DD-r2SCAN predicts that a molybdenum atom occupying a zirconium lattice site in m-zirconia (charge-state-specific ground-state geometry) (remark: not checked against measurements) has a relaxation volume ΔV_rel of the 0 charge state of -3.4 Å3. HSE06 gives V_O plus 2 N replacing 2 neighboring O, near the a-Al2O3/a-SiO2 heterointerface (1.2 Å into the a-Al2O3 from interface 1) (remark: one site in one model; this method missed its lab check) an a_iso (27Al, atom with the most spin, q = -3) of 371.8 MHz. G0W0@ωB97X-D3(BJ)//ωB97X-D3(BJ) predicts that gaseous VEtCl3 (name: trichloro(ethyl)vanadium) (remark: not checked against measurements) has a binding energy of occupied level 1, counted from the highest, with levels of like energy grouped of 9.3 eV, a binding energy of occupied level 2, counted from the highest, with levels of like energy grouped of 10.7 eV, a binding energy of occupied level 3, counted from the highest, with levels of like energy grouped of 11.5 eV, a binding energy of occupied level 4, counted from the highest, with levels of like energy grouped of 12.0 eV, a binding energy of occupied level 5, counted from the highest, with levels of like energy grouped of 12.1 eV and a binding energy of occupied level 6, counted from the highest, with levels of like energy grouped of 12.5 eV. r²SCAN predicts that a fluorine atom occupying an oxygen lattice site paired with a calcium atom occupying an aluminum lattice site in alpha-alumina [No. 167] (charge 0, atom: O with 3 Al at 1.78 to 1.92 Å and 1 Ca at 2.06 Å, 2.1 Å from the defect) has a ground-state partial charge on oxygen from Bader analysis of -1.62 e and a Δq_Bader(O) relative to the pristine bulk of 0.05 e. DD-RSH-CAM predicts that a cerium atom occupying a gallium lattice site in CuAu-ordered GaAlAs2 (alloy with ordered site occupancies) has a dNN(Ce–As) at q = 0 of 2.80 Å and a distance of the Ce atom from the lattice site, charge 0 of 0.17 Å. r²SCAN gives wurtzite CdSe, space group P6₃mc (No. 186), doped with Al at 2.78% of the Cd sites (4.9×10^20 cm^-3) (without spin-orbit coupling, r2SCAN+rVV10 cell size and shape kept as before doping, periodically spaced neutral dopants) (remark: not checked against measurements) a doped-to-undoped band velocity ratio at the Fermi surface, corrected for supercell band folding of 0.99, a spectral weight of the unfolded band at the Fermi surface of 98 %, an Al character of the band at the Fermi surface of 1.3 % and a replaced-atom character of the undoped band at the Fermi surface of 1.3 %. r2SCAN-D4/SMD//B3LYP-D4 with no outer waters gives the aqueous conversion of [Te(HO2)(OH)3] (seesaw, singlet, ligand bound by 1 O, protonated at O) to [TeO(HO2)(OH)] (trigonal pyramidal, singlet, ligand bound by 1 O, protonated at O) (balanced by liquid water; ligand, in any protonation state: peroxide) (remark: not checked against measurements) a ΔG° at 25 °C of 4.7 kJ/mol. r²SCAN predicts that an In atom (bonded to 4 O and 1 H; to 6 O without the defect; 2.05 Å from the defect) at an O vacancy holding one H (charge -1; as H on metal; the missing O was bonded to 4 In; nearest metals In at 1.5 Å, In at 2.1 Å, In at 2.2 Å, In at 2.5 Å and Zn at 3.7 Å) in amorphous In-Ga-Zn oxide (In:Ga:Zn = 5:1:6) (remark: not checked against measurements; a learned potential made the glass; it may ionize in a larger cell; metals trap two of the electrons, and in HSE06 such forms are almost never as stable as charge +1; without the cell's charged background, about 0.2 eV higher per unit of positive charge; with the core hole its sign may differ) has an In 1s XPS binding energy shift (initial-state approximation) referenced to the mean of all In sites in the defect-free film of 0.64 eV and a change in the atom's initial-state In 1s binding energy on introducing the defect of 0.19 eV. r²SCAN predicts that Hf solute at the Σ3 (112)[1-10] STGB in fcc Rh (solute on the Rh site 3.6 Å away from the interface plane, boundary area of 0.71 nm² per solute atom) (remark: this method missed its lab check) has an energy of the segregated solute minus that of the solute on a substitutional site in bulk Rh of 0.05 eV. LDA gives perovskite-structured KNbO3 (film orientation: (001), biaxial strain: 0%, SG: R3m, axes: pseudocubic, a ≤ b) (remark: the same calculation in r2SCAN+rVV10 missed its lab check; the cell is polar, so this may be a frozen ferroelectric's response; r2SCAN+rVV10 missed a lab check of how strain shifts anatase's soft mode) a soft-mode fraction of the ionic dielectric constant along a of 0.75 and a fractional soft-mode contribution to ε_ion along b of 0.75. ωB97M-V//ωB97X-D3(BJ) predicts that the gas-phase dissociative electron attachment e⁻ + TiH(vinyl)3 → TiH(vinyl)2 + C2H3⁻ (remark: not checked against measurements; unsure, as CCSD(T) disagrees) has a thermochemical threshold Eth(0 K) of 1.92 eV. ωB97M-V/C-PCM//B3LYP-D4 gives the aqueous oxidation of the Ge-Ge bond of GeH3-GeH3 (a cluster model of germanium) by H2O2 with F⁻ (one-step oxidation by 1 molar preassociated etchant with 3 added explicit waters) (remark: this method missed its lab check; ωB97M-V's barriers for Ge and SiGe are far above those from measured etch rates) a Gibbs free energy barrier at 25 °C (largest rise from the reactants or any preceding minimum) of 158.6 kJ/mol and a log10(k_Eyring/s⁻¹) per bond at 25 °C with 1 mol/L pre-associated etchant of -15.0. PBEsol predicts that an adsorbed zinc cluster of 6 atoms on single-layer MoTe2 (non-reacted adsorption configuration) (remark: the same calculation in r2SCAN+rVV10 missed its lab check; a larger cell may hold a lower, longer shape) has an energy of the non-flat (heaped or upright) geometry referenced to the flat-lying geometry of -0.06 eV. r²SCAN predicts that a nitrogen atom occupying an oxygen lattice site paired with a carbon atom occupying an oxygen lattice site in ferroelectric orthorhombic hafnium oxide (charge +3, at a 3-fold site of O, C1 symmetry, local vibrational mode: the highest of 2, shared by the defect's C and N) (remark: its lab check passed, but had no case like this; the structure may be metastable in r2SCAN) has an isotopic shift in harmonic frequency on replacing the defect's ¹⁴N with ¹⁵N of -22.6 cm-1 and a change in harmonic wavenumber when the defect's carbon-12 atom is replaced by carbon-13 of -34.0 cm-1. r²SCAN predicts that an O atom (bonded to 1 Ga and 3 Zn; 3.07 Å from the defect) at an O vacancy holding one H (charge -1; as H on metal; the missing O was bonded to 3 Ga; nearest metals Ga at 1.5 Å, Ga at 1.9 Å, Ga at 2.0 Å, Zn at 2.5 Å and Zn at 3.4 Å) in amorphous Ga-Zn-O with Ga:Zn = 1:2 (remark: such values missed their lab check; a learned potential made the glass; it may ionize in a larger cell; metals trap two of the electrons, and in HSE06 such forms are almost never as stable as charge +1) has an electric quadrupole coupling constant C_Q of the O-17 nucleus of -3.82 MHz and an asymmetry ηQ of the quadrupole coupling tensor of 0.20. ωB97M-V/SMD//B3LYP-D4 with 12 explicit outer waters gives the aqueous species Sr(HSO4)(H2O)7⁺ (square antiprismatic, singlet, ligand bound by 1 sulfuryl O, protonated at sulfuryl O; ligand, in any protonation state: sulfate) an intrinsic atomic orbital charge summed over the explicit outer waters of 0.28 e. DD-r2SCAN + one-dimensional multiphonon theory with HSE06 coupling gives P on Si's site next to P on Si's site in α-quartz SiO2 [P3221] (net spin 0 μB at charge +2 and 1 μB at charge +1) (remark: one charge is never the lowest (negative U); the pair isn't bound at some charges; one vibration describes it poorly; from an extrapolated curve; near or past the s-wave limit, so it only shows fast capture; such values missed their lab check badly, and real capture can be far faster) a direct nonradiative multiphonon electron capture cross section at T = 300 K, initial charge state +2 of 5.9e-12 cm². ωB97M-V//r2SCAN+rVV10 predicts that the reaction Si2H6(g) → SiH3* + SiH3* (dissociative adsorption; SiH3 goes to the In atom and SiH3 to the P atom) at two bonded surface atoms (bare In and bare P) on clean InP(111)A-2×2 (1.80 nm² cell) (remark: not checked against measurements) has an E_ads before reaction (negative = bound) of -0.49 eV and a ΔE_rxn from the separated reactants to the product of -0.58 eV. DD-RSH-CAM predicts that a selenium atom occupying an oxygen lattice site in HfSiO4 (hafnium silicate) [No. 141] (remark: a charge may not be stable) has a (+/2+) double donor level above the valence band of 3.00 eV, a (+/2+) double donor level below the conduction band of 5.89 eV, a (0/+) donor level above the valence band of 3.16 eV and a donor ionization energy (0/+) of 5.73 eV. r2SCAN-D4/SMD//B3LYP-D4 gives the aqueous cleavage of the Ge-Si bond of Ge(OH)2-Si on an edge of a ten-atom cage cut from silicon and capped with H, as on a (100) face, with Si elsewhere (a cluster model of SiGe) by water (pure water, 3 explicit water molecules added, associative alternative to the lowest pathway identified) (remark: this method missed its lab check; ωB97M-V's barriers for Ge and SiGe are far above those from measured etch rates) a Gibbs free energy barrier at 25 °C (largest rise from the reactants or any preceding minimum) of 125.5 kJ/mol. HSE06 ΔSCF on r2SCAN+rVV10 geometries predicts that an F atom (bonded to C; F-C 1.36 Å; one of 2 alike) of intact adsorbed hexafluorobutadiene on pristine GaN (10-10) facet (coverage = 1.01/nm2) (remark: its lab check passed, but had no case like this) has a F 1s BE (vs. E_vac of the adsorbate-free surface, one-point calibration to experiment) of 690.53 eV. LAK with a full core hole on r2SCAN geometries gives an O atom (neighbours In at 2.05 Å (which has 4 O), In at 2.16 Å (6 O), In at 2.38 Å (6 O), In at 2.41 Å (6 O); 1.82 Å from the defect) at an O vacancy (charge +2; the missing O was bonded to 3 In; nearest metals In at 2.2 Å, In at 2.4 Å, In at 2.6 Å, In at 3.2 Å and Zn at 3.3 Å) in amorphous In-Zn-O with In:Zn = 2:1 (1 eV line broadening, absolute energy scale set by the measured peak of ZnO) (remark: not checked against measurements; a learned potential made the glass) an O K-edge XANES peak height (absolute cross section, peak 1 of 2) of 1.09 Mb and an absolute height of the 2nd of 2 peaks in the oxygen K-edge absorption spectrum of 0.58 Mb. HSE06 predicts that a rhenium atom occupying a copper lattice site in cuprite (cuprous oxide) (remark: spin-orbit coupling matters here, and is left out; less sure for a partly filled d or f shell) has a (0/+) donor level above the valence band of 1.23 eV, a donor ionization energy (0/+) of 0.80 eV, an acceptor ionization energy (-/0) of 1.86 eV and a (-/0) acceptor level below the conduction band of 0.17 eV. r²SCAN predicts that an extra Mo atom in amorphous GeS2 (charge 0, mean over cells' lowest sites) (remark: a learned potential made the glass; the guest binds to a flaw of the glass in some cells) has an electrons lost by Mo according to Bader charge analysis of 1.43 e and a total spin moment M_tot of 0.0 Bohr magnetons. RPBE ΔSCF on r2SCAN+rVV10 geometries predicts that an O atom (bonded to C and Hf, and to Mo of the surface; one of 3 alike) of intact adsorbed Hf(OEt)4 on clean (110) surface of molybdenum (coverage = 0.65/nm2) (remark: not checked against measurements) has a core-level O 1s binding-energy shift (relative to O bonded to C and Hf in gaseous Hf(OEt)4, a mean over 4 such atoms, after adding the adsorbate-free surface's work function) of -0.61 eV. binary-encounter-Bethe (BEB) theory on G0W0 levels//ωB97X-D3(BJ) gives gaseous GaCpCl2 (name: dichloro(cyclopentadienyl)gallium) (remark: this method missed its lab check) a peak electron-impact total ionization cross section (TICS) of 21.1 Å². PBE0-D3(BJ) on r2SCAN+rVV10 geometries predicts that the reaction Te-O + NH3 → Te-NH2 + H-O of one molecule with one Te-O bond in amorphous TeO2 (at one 2.12 Å bond picked for a low product, with the attacked Te bonded to 4 O, and the leaving O to 2 Te at an angle of 141° to the bond) (remark: the same calculation in r2SCAN+rVV10 missed its lab check on reaction energies; a learned potential made the glass; other bonds change too) has a ΔEr with respect to the isolated gas molecule and the empty glass host (exothermic if < 0) of -0.21 eV. r²SCAN predicts that GeTe (germanium telluride) [No. 160] (polar rhombohedral structure, in uniaxial strain normal to (11-20), lateral lattice held) (remark: past the first instability in r2SCAN) has a true tensile stress σ at ε = 24% of 9.06 GPa, a true tensile stress σ at ε = 27% of 8.94 GPa and a true tensile stress σ at ε = 30% of 8.59 GPa. PBEsol ΔSCF on r2SCAN+rVV10 geometries predicts that a surface Mg atom (bonded to 5 O; 1.1 Å below the adsorbate-free surface's top heavy atom) beside intact adsorbed SiH2Cl2 on hydroxylated MgO(111) surface with 13.1 bridging OH groups per nm² (coverage = 1.09/nm2) (remark: its lab check passed, but had no case like this; at best metastable, as a reacted form is lower; a bond of the surface opens) has a Mg 2p3/2 chemical shift referenced to the substrate's own Mg 2p3/2 line of 0.36 eV. r²SCAN gives a lanthanum atom occupying a tantalum lattice site in N3 Ta4 [No. 139] (defect rock-salt structure with ordered vacancies, lowest of the crystallographically distinct sites) a QTAIM atomic charge q(La) of 1.30 e, a magnetic moment on the La atom of 0 Bohr magnetons, a trace of the relaxation volume tensor of 11.8 Å3, a shortest La-N interatomic distance of 2.38 Å and a shortest La-Ta interatomic distance of 3.05 Å. HSE06 gives a nitrogen atom occupying an oxygen lattice site paired with a gallium atom occupying a hafnium lattice site in HfZrO4 (HZO) [No. 7] (polar orthorhombic phase, Hf and Zr in alternate (001) planes, charge -1, spin 1/2, on the O site with 2 Hf and 1 Zr at a mean 2.11 Å, about C1 symmetry, nucleus: Zr with 6 O at 2.02 to 2.31 Å and 1 N at 2.25 Å, 2.25 Å from the atom with the most spin) (remark: this charge is never the stable one; the isotropic part is numerically unsure by about 3 MHz; the isotropic part lacks core polarization) an a_iso(⁹¹Zr) of 10.1 MHz. G0W0@ωB97X-D3(BJ)//ωB97X-D3(BJ) predicts that gaseous Hf(NEtMe)4 (name: tetrakis(ethylmethylamido)hafnium (TEMAH)) (remark: not checked against measurements) has a binding energy of occupied level 1, counted from the highest, with levels of like energy grouped of 7.6 eV, a binding energy of occupied level 2, counted from the highest, with levels of like energy grouped of 8.2 eV, a binding energy of occupied level 3, counted from the highest, with levels of like energy grouped of 10.6 eV, a binding energy of occupied level 4, counted from the highest, with levels of like energy grouped of 10.7 eV, a binding energy of occupied level 5, counted from the highest, with levels of like energy grouped of 11.1 eV and a binding energy of occupied level 6, counted from the highest, with levels of like energy grouped of 12.2 eV.